compound & space group & functional & result \\
\hline
LiTlTe & P4/nmm & r²SCAN+rVV10, quasi-harmonic to first order & mean linear thermal expansion coefficient at 300 K from r2SCAN 24.6 ×10⁻⁶ K⁻¹; Grüneisen γ (300 K, r²SCAN + dispersion correction) 1.44; thermal pressure coefficient αK_T at 300 K calculated with r²SCAN 2.00 MPa/K \\
KTeOF3 & No. 86 & r²SCAN, quasi-harmonic to first order & mean linear thermal expansion coefficient at 300 K from r2SCAN 31.5 ×10⁻⁶ K⁻¹; average Grüneisen parameter at 300 K (r2SCAN) 1.07; thermal pressure coefficient αK_T at 300 K calculated with r²SCAN 2.25 MPa/K \\
Cs2NbSbO6 & P21/m & r²SCAN, quasi-harmonic to first order & mean linear thermal expansion coefficient at 300 K from r2SCAN 17.3 ×10⁻⁶ K⁻¹; average linear thermal expansion coefficient from 300 to 1000 K calculated with r2SCAN 18.2 ×10⁻⁶ K⁻¹; average Grüneisen parameter at 300 K (r2SCAN) 1.05; thermal pressure coefficient αK_T at 300 K calculated with r²SCAN 1.69 MPa/K \\
rock-salt LaSb & Fm-3m & r²SCAN+rVV10, quasi-harmonic to first order & mean linear thermal expansion coefficient at 300 K from r2SCAN 9.4 ×10⁻⁶ K⁻¹; average linear thermal expansion coefficient from 300 to 1000 K calculated with r2SCAN 9.5 ×10⁻⁶ K⁻¹; average Grüneisen parameter at 300 K (r2SCAN) 1.37 \\
Ca2Si & Fm-3m & r²SCAN, quasi-harmonic to first order & mean linear thermal expansion coefficient at 300 K from r2SCAN 13.4 ×10⁻⁶ K⁻¹; average linear thermal expansion coefficient from 300 to 1000 K calculated with r2SCAN 14.1 ×10⁻⁶ K⁻¹; average Grüneisen parameter at 300 K (r2SCAN) 1.23 \\
lanthanum germanide (La4Ge3) & No. 220 & r²SCAN, quasi-harmonic to first order & mean linear thermal expansion coefficient at 300 K from r2SCAN 10.1 ×10⁻⁶ K⁻¹; average linear thermal expansion coefficient from 300 to 1000 K calculated with r2SCAN 10.0 ×10⁻⁶ K⁻¹; average Grüneisen parameter at 300 K (r2SCAN) 1.13; thermal pressure coefficient αK_T at 300 K calculated with r²SCAN 1.55 MPa/K \\
cesium potassium magnesium fluoride (CsKMg2F6) & No. 225 & r²SCAN, quasi-harmonic to first order & mean linear thermal expansion coefficient at 300 K from r2SCAN 19.5 ×10⁻⁶ K⁻¹; average Grüneisen parameter at 300 K (r2SCAN) 1.59; thermal pressure coefficient αK_T at 300 K calculated with r²SCAN 4.19 MPa/K \\
cobalt aluminum silicide (Co2AlSi) & No. 225 & r²SCAN, quasi-harmonic to first order & mean linear thermal expansion coefficient at 300 K from r2SCAN 9.5 ×10⁻⁶ K⁻¹; average linear thermal expansion coefficient from 300 to 1000 K calculated with r2SCAN 10.5 ×10⁻⁶ K⁻¹; average Grüneisen parameter at 300 K (r2SCAN) 1.85; thermal pressure coefficient αK_T at 300 K calculated with r²SCAN 6.10 MPa/K \\